orthorhombic Y7Pt2Se2 (space group No. 44), (010) surface, d_slab = 22.6 Å; r2SCAN+SOC; mean density of states in a window of roughly ±0.2 eV centred on EF 0.839 states/eV per atom
cubic AgIn2 (space group No. 225), neutral N interstitial defect (N_i), 24-site supercell, μ_In at the In-rich limit; PBEsol (remark: doubtful); formation energy E_f 2.44 eV
monoclinic RuPtO4 (space group No. 14); OFR2; mean density of states in a window of roughly ±0.4 eV centred on EF 0.481 states/eV per atom
rhombohedral Ag2CuAl2 (space group No. 166), neutral Cu self-interstitial (Cu_i), 35-atom simulation cell; PBEsol (remark: doubtful: this method may have relaxed the cell to another structure than the given one); mean density of states in a window of roughly ±0.4 eV centred on EF 0.296 states/eV per atom